First-principles data

Sr4ZnCdBi4 [Cm], +2.4% biaxial strain in the (001) plane by GGA-PBEsol => E(ε) − E(0) 6.601 meV atom⁻¹, average in-plane stress (tensile positive) 1.355 GPa
LaCaNaF6 [P3], -3% biaxial strain parallel to (0001), zero out-of-plane strain by PET-OMat-S (machine-learned potential) => E(ε) − E(0) 12.91 meV atom⁻¹, average in-plane stress (tensile positive) -5.384 GPa